At the r2SCAN+D3(BJ) level, In2 S4 Sr1 (I422) shows a lowest photon energy hν with α ≥ 10 μm⁻¹ of 3.617 eV, a reflectivity R(λ = 589 nm) of 18.10 %, a RI at 589 nm of 2.481, a 589 nm extinction coefficient of 0.000, a RI at 193 nm of 2.452 and a 193 nm extinction coefficient of 1.940.
According to optB88-vdW, an arsenic dopant on a phosphorus site (AsP) (site 1 of 2) in Hf1 P6 Y5 (C2/m) (1 in 18) has a DOS within ~0.4 eV of EF of 0.184 states/eV per atom.
At the r2SCAN level, a slab cut parallel to the (11-20) plane of Cu1 Gd1 O2 (about 7 Å thick (on the ordered crystal's own axes), with Ga for the outermost Gd) shows an ionization potential (IP) of 5.44 eV.
At the HSE06 level, an aluminum dopant on a gallium site (AlGa) (site 2 of 4) in ordered GaP0.125As0.875 (R3) (1 in 16) shows a calculated E_LUMO − E_HOMO of 0.200 eV.
At the r2SCAN+SOC level, a neutral Ru vacancy in TaNbRu4Co2 (P4/mmm) (32-atom cell) shows a DOS within ~0.4 eV of EF of 1.073 states/eV per atom.
According to HSE06, F6 Sr1 V1 Zn1 (P312) has a ΔHf of -3.27 eV atom⁻¹.
At the PBEsol level, Cd substituting for Ga (11-fold site) in CoGa2 (P21/m) (1 in 24) shows a DOS within ~0.4 eV of EF of 0.444 states/eV per atom.
At the r2SCAN level, the (100) surface of NiZrGeAs (P4/nmm) (7.4 Å film) shows a DOS within ~0.2 eV of EF of 0.759 states/eV per atom.
At the PBEsol level, the (11-20) face of Ag1 Co3 Ir2 (P3m1) (5.3 Å film) shows a DOS within ~0.2 eV of EF of 1.222 states/eV per atom, a spin polarization near the Fermi level of -30.28 % and a largest single-site spin moment (m_max) of 1.925 Bohr magnetons.
At the MACE-MPA-0 (machine-learned potential) level, Ge2 Hf2 Mo1 Ta1 (Pmc2_1) shows a compression modulus of 179 GPa.
According to r2SCAN+D3(BJ), an iodine dopant on a bromine site (IBr) (site 1 of 3) in C6NH6Br3 (P2_1/m) (1 in 6) has a substitution energy E_sub of 0.33 eV.
At the DD-RSH-CAM level, a gold dopant on a hafnium site (AuHf) in 1T-HfS2 (P-3m1) (1 in 9) shows a calculated largest Eg near the Fermi energy of 1.157 eV, a calculated E_LUMO − E_HOMO of 1.157 eV, a net μ_spin per cell of 1 Bohr magnetons and a largest single-site spin moment (m_max) of 0.246 Bohr magnetons. Measurements on undoped HfS2 (P-3m1) find a band gap of 2.0 eV (indirect).
According to r2SCAN, Se2 Te1 Y4 (R-3m) has an a of 4.061 Å and a lattice parameter c of 40.35 Å.
At the r2SCAN level, a neutral platinum-on-indium antisite defect (PtIn) in In1 Pd1 Pt1 Zr1 (F-43m) (32-atom cell) shows a DOS within ~0.4 eV of EF of 0.540 states/eV per atom.
According to WC, the (100) face of Cr1 Hf2 N4 Ti1 (I-4m2) (6.6 Å film) (remark: doubtful) has a spin polarization near the Fermi level of 12.07 %.
At the r2SCAN level, Al2 Ga3 N2 Sb3 (Cm) shows an atomic volume of 20.4 Å^3/atom.
At the r2SCAN level, a neutral vacancy on the zirconium sublattice (VZr) in H1 N1 Zr1 (F-43m) (48-atom cell) shows a mean radial shift ⟨Δr⟩ of the defect's first neighbours (negative if inward) of 0.042 Å and a largest atomic shift in the host crystal of 0.202 Å.
According to r2SCAN, a neutral zirconium-on-titanium antisite defect (ZrTi) in O1 Pd1 Ti2 Zr1 (I4/mcm) (30-atom cell, from the pure elements) has a ΔEf of 0.40 eV.
According to r2SCAN+rVV10, a silver dopant on a nickel site (AgNi) (next to 3 Al, 1 Cu, 3 Ni and 4 Ti) in Al2 Cu1 Ni3 Ti2 (P3m1) (1 in 12) has a substitution energy E_sub of 1.55 eV.
According to HSE12s, Ba1 Co1 Fe1 P2 (I-4m2) has a DOS within ~0.2 eV of EF of 0.262 states/eV per atom.
At the HSE06 level, the (010) face of Mo1 Ni1 Ru1 (P2_1/m) (6.3 Å film) shows a work function of 4.83 eV.
According to PBEsol, a neutral vacancy on the oxygen sublattice (v_{O}) (site 1 of 4) in O4 V1 Zr1 (C2/m) (36-atom cell) has a net μ_spin per cell of 8 Bohr magnetons and a largest single-site spin moment (m_max) of 1.065 Bohr magnetons.
According to r2SCAN+rVV10+SOC, an ultrathin sheet of ordered GeS0.25Se0.5Te0.25 (Pm) (1 layer) has an ionization potential (IP) of 4.74 eV.
According to r2SCAN, the (11-20) surface of In4P3As (R3m) (10.5 Å film) has a surface energy γ of 0.67 J m-2.